- ordered Si₀.₈₇₅Ge₀.₁₂₅ [P4̄3m]: PET-MAD-S 1.6 (machine-learned potential) highest zone-centre vibration of the computed cell 498.4 cm⁻¹, energy of mixing from Si and Ge in the Fd-3m structure 0.623 meV/atom
- ordered Si₀.₅Ge₀.₁Sn₀.₄ [R3m], P_Si defect (site 4 of 5), x_P = 20%: GGA-PBE (remark: doubtful) density of states within about 0.4 eV of the Fermi level 0.215 states/eV per atom
- MoGeSi [I4mm], (110) face, 7.0 Å thick film: GGA-PBEsol (remark: doubtful: it includes the strain energy of another functional's geometry) surface energy 2.20 J/m2
- HfPtSe₂Te₂ [P3m1], Bi_Te defect (next to 3 Pt), 1/8 substitution: r2SCAN+D3(BJ)-ATM density of states within about 0.4 eV of the Fermi level 0.286 states/eV per atom
- B2 YRh [Pm-3m], (110) surface, 4.8 Å film: GGA-PBEsol mean distance to the nearest neighbour 2.743 Å, distance between the film's outermost nuclei 2.532 Å, shortest distance between two atoms 2.743 Å
- ordered Al₀.₇₅Ga₀.₂₅P₀.₅As₀.₅ [Pm]: GGA-PBEsol transverse speed of sound in a polycrystal 3.537 km/s, elastic Debye temperature 420.9 K
- HfN (hafnium nitride) [P6₃/mmc], (101̄0) face, 5.5 Å thick film: GGA-PBE density of states within about 0.2 eV of the Fermi level 0.305 states/eV per atom
- RuRh [C2/m], (001) surface, 9.2 Å film: GGA-PBE density of states within about 0.2 eV of the Fermi level 1.582 states/eV per atom